formula	space group	case	functional	remark	result
monoclinic hafnium oxide	-	Ca atom occupying a Hf lattice site	r²SCAN	the host may rearrange around Ca_Hf(0)	metastable transition level above valence band (0/-1) 0.52 eV
γ′-Ni3Al	Pm-3m	(110) surface, ending in half a plane of Ni over NiAl	r²SCAN	-	surface energy 2.46 J/m²